Simulation summary

Task: estimate the r2SCAN+rVV10 result for Hf3B4C (space group R-3m).
Answer: volume 10.5 Å³/atom

Task: estimate the r²SCAN result for Th₂Zr₂Ir (space group No. 139).
Answer: volume 25.0 Å³/atom